DFT results

With transition-state theory on ωB97M-V//r2SCAN+rVV10, we obtain for H2 adsorbed on β-Si3N4(0001) with 6.0 OH and 6.0 NH per nm², carrying the product of Mo(cht)(CO)3 → Mo(cht)(CO)2* + CO (1.50 nm² supercell) (remark: not checked against measurements; the precursor's own reaction is doubtful; the slab has a lower form) a log10 of the rate coefficient for molecular desorption in s⁻¹ at 150 °C of 12.7, a log10 of the rate coefficient for molecular desorption in s⁻¹ at 250 °C of 12.7, a log10 of the rate coefficient for molecular desorption in s⁻¹ at 350 °C of 12.7 and a log10 of the rate coefficient for molecular desorption in s⁻¹ at 450 °C of 12.7. With transition-state theory on rev-vdW-DF2//r2SCAN+rVV10, we obtain for the reaction Mo(PhEt)2 → Mo(PhEt)* + PhEt (Mo(PhEt)2 = bis(ethylbenzene)molybdenum) on methyl-terminated amorphous SiO$_{2}$ with residual OH (2.8 Si-CH$_{3}$ and 1.4 OH per nm²), a model of SiOCH (supercell area 1.45 nm², p$_{gas}$ = 10 Pa) (remark: this method missed its lab check on sticking probabilities; a higher saddle may lie on the way; a lower path may exist; an approximate top, which may be no true saddle; one patch of a glass that a learned potential made; the saddle covers only part of the step; the saddle may be that of another motion; the slab may have a lower form) a k$_{B}$ T² d ln k/dT for the reaction from the adsorbed state at 250 °C of 2.42 eV, a log10 of the rate constant of the reverse reaction in s⁻¹ at 250 °C of 12.1 and a base-10 logarithm of the reactive sticking coefficient, 250 °C of -21.9. With rev-vdW-DF2//r2SCAN+rVV10, we obtain for the reaction SiH(NMe2)3 → Si(NMe2)3* + H* (SiH(NMe2)3 = tris(dimethylamino)silane) at a full inhibitor layer of butanethiol (bound by BuSH → C4H9S* + ½ H2; 6.1 per nm²) on pristine W(110) (1.48 nm² supercell) (remark: not checked against measurements; from a constrained structure, not a true saddle; the inhibitors move aside, over an unknown barrier) an apparent activation energy relative to the separated reactants of 7.71 eV and a barrier height measured from the adsorbed state of 8.12 eV. Calculations on the reaction Ru(dmbd)(CO)2* + H2 → RuH(CO)2(dmbd·H)* on hydroxylated monoclinic ZrO2(-111), with 4.5 bridging OH per nm², carrying the product of Ru(dmbd)(CO)3 → Ru(dmbd)(CO)2* + CO (1.33 nm² cell) with HSE06-D3(BJ)//r2SCAN+rVV10 (remark: not checked against measurements; an unconfirmed saddle) yield a barrier height measured from the adsorbed state of 1.36 eV and an apparent activation energy relative to the separated reactants of 1.14 eV. Calculations on tricarbonyl(2,3-dimethylbutadiene)ruthenium adsorbed on amorphous Si$_{2}$N$_{2}$O (1.7 NH$_{2}$/nm², 3.4 OH/nm², 3.4 NH/nm²) (1.18 nm² supercell) with ωB97M-V//r2SCAN+rVV10 (remark: not checked against measurements; one patch of a glass that a learned potential made; the slab has a lower form) yield a molecular ΔE$_{ads}$ (negative for binding) of -0.89 eV. Calculations on GaCl3 adsorbed on a full inhibitor layer of (dimethylamino)trimethylsilane (bound by SiMe3(NMe2) + H* → SiC3H9* + C2H7N; 2.5 per nm²), less one molecule per cell, on amorphous HfO$_{2}$ surface bearing 6.7 OH groups per nm² (supercell area 1.19 nm², p$_{gas}$ = 10 Pa) with transition-state theory on ωB97M-V//r2SCAN+rVV10 (remark: not checked against measurements; one patch of a glass that a learned potential made; with estimated vibrations) yield a common logarithm of the fraction of sites occupied by the intact molecule at equilibrium at 250 °C, disregarding reactions of 0.0. With HSE06-D3(BJ)//r2SCAN+rVV10, we obtain for the reaction Ru(C5H5)* + H2 → RuH* + CpH on amorphous Al2O3 with 7.2 OH per nm², carrying the product of O-H* + RuCp2 → O-Ru(C5H5)* + CpH (1.11 nm² cell) (remark: not checked against measurements; its electronic state is in doubt; one patch of a glass that a learned potential made; the slab has a lower form) a reaction energy between isolated reactants and isolated products of 3.59 eV and a by-product desorption energy of 3.31 eV. With transition-state theory on HSE06-D3(BJ)//r2SCAN+rVV10, we obtain for the reaction Ru(EtCp)2 → C14H17Ru* + H* (by C-H scission; Ru(EtCp)2 = bis(ethylcyclopentadienyl)ruthenium) at a full inhibitor layer of butylphosphonic acid (bound by BuPO3H2 + OH* → PC4H10O3* + H2O; 3.4 per nm²) on native oxide of molybdenum, modeled as amorphous MoO$_{3}$ with 4.1 OH per nm² (supercell area 1.46 nm², p$_{gas}$ = 10 Pa) (remark: not checked against measurements; a structure isn't fully relaxed; from a constrained structure, not a true saddle; one patch of a glass that a learned potential made; with estimated vibrations) a k$_{B}$ T² d ln k/dT for the reaction from the adsorbed state at 250 °C of 2.06 eV, a log10 of the rate constant from the adsorbed state in s⁻¹ at 250 °C of -6.3, a log10 of the rate constant of the reverse reaction in s⁻¹ at 250 °C of 1.3 and a lg(r$_{f}$ / s⁻¹) per site, reverse reaction excluded, T = 250 °C of -16.5. With transition-state theory on HSE06-D3(BJ)//r2SCAN+rVV10, we obtain for the reaction Ru(PhEt)* + H2 → RuH(PhEt)* + H* (with that H on an atom that held the fragment) on amorphous WO3 with 4.1 OH per nm² (a model of tungsten's native oxide), carrying the product of Ru(PhEt)(Et-chd) → Ru(PhEt)* + Et-chd (supercell area 1.46 nm², p$_{gas}$ = 10 Pa) (remark: not checked against measurements; a lower path may exist; its electronic state is in doubt; one patch of a glass that a learned potential made; the precursor's own reaction is doubtful; the product can fall back, so it assumes a further step that takes 1 s) a common logarithm of the net per-site reaction rate in s⁻¹ at 150 °C, competition from other reactions ignored of -8.5, a common logarithm of the net per-site reaction rate in s⁻¹ at 250 °C, competition from other reactions ignored of -8.9, a common logarithm of the net per-site reaction rate in s⁻¹ at 350 °C, competition from other reactions ignored of -9.3 and a common logarithm of the net per-site reaction rate in s⁻¹ at 450 °C, competition from other reactions ignored of -9.5. Calculations on the reaction [C6H6N]* + HfCl4 → Cl* + [C6H6N]HfCl3* at a full inhibitor layer of aniline (bound by aniline → C6H6N* + ½ H2; 3.7 per nm²) on pristine Cu(110) (1.08 nm² supercell) with optB88-vdW//r2SCAN+rVV10 (remark: not checked against measurements; the top may be a constrained point on the way into the layer) yield an apparent activation energy relative to the separated reactants of 0.03 eV and a barrier height measured from the adsorbed state of 0.70 eV. Calculations on the reaction MoCl5 → MoCl4* + Cl* at a full inhibitor layer of butanethiol (bound by BuSH → C4H9S* + ½ H2; 6.1 per nm²) on pristine Co(0001) (1.47 nm² supercell) with r2SCAN+rVV10 (remark: not checked against measurements; a surface atom is drawn up, over an unknown barrier; from a constrained structure, not a true saddle) yield an apparent activation energy relative to the separated reactants of 1.30 eV. With r2SCAN+rVV10, we obtain for MoCl5 adsorbed on a full inhibitor layer of phenylphosphonic acid (bound by PhPO3H2 → PC6H6O3* + ½ H2; 2.0 per nm²) on bare Mo(110) (1.54 nm² cell) (remark: not checked against measurements; the adsorbed precursor is ionized, so this holds only at about one per cell) a molecular ΔE$_{ads}$ (negative for binding) of -2.85 eV. Calculations on the reaction MoO2Cl2 → MoO2Cl* + Cl* on bare β-Mo2N(001) (1.44 nm² supercell) with RPBE//r2SCAN+rVV10 (remark: r2SCAN+rVV10 missed its lab check on barriers; its electronic state is in doubt; r2SCAN+rVV10's magnetism here may be an artefact; the slab has a lower form) yield a barrier height measured from the adsorbed state of 0.39 eV and an apparent activation energy relative to the separated reactants of -2.88 eV. Calculations on the reaction Ru(acac)(CO)2* + H2 → RuH(CO)2* + Hacac on Cu2O(100) with 5.6 bridging OH per nm² (a model of copper's native oxide), carrying the product of O-H* + Ru(acac)2(CO)2 → O-Ru(acac)(CO)2* + Hacac (1.43 nm² supercell) with rev-vdW-DF2//r2SCAN+rVV10 (remark: not checked against measurements; a lower path may exist; the precursor's own reaction is doubtful; the reference surface relaxed to a lower form; the surface rearranged as it relaxed) yield a barrier height measured from the adsorbed state of 1.33 eV and an apparent activation energy relative to the separated reactants of 0.80 eV. Calculations on the reaction HfCl4 → HfCl3* + Cl* at a full inhibitor layer of butanethiol (bound by BuSH → C4H9S* + ½ H2; 7.0 per nm²) on bare Rh(111) (0.99 nm² cell, gas at 10 Pa) with transition-state theory on rev-vdW-DF2//r2SCAN+rVV10 (remark: not checked against measurements; a surface atom is drawn up, over an unknown barrier; from a constrained structure, not a true saddle; its electronic state is in doubt; r2SCAN+rVV10's magnetism here may be an artefact; the top may be a constrained point on the way into the layer; with estimated vibrations) yield a log10 of the rate constant from the adsorbed state in s⁻¹ at 250 °C of -41.4. Calculations on the reaction Ru(acac)2(CO)2 → C12H13O6Ru* + H* (by C-H scission, with the H going to the surface's N; Ru(acac)2(CO)2 = bis(acetylacetonato)dicarbonylruthenium) on clean TiN(100) surface (supercell area 1.78 nm², p$_{gas}$ = 10 Pa) with transition-state theory on r2SCAN+rVV10 (remark: this method missed its lab check on sticking probabilities) yield a log10 of the rate constant of the reverse reaction in s⁻¹ at 250 °C of 7.5.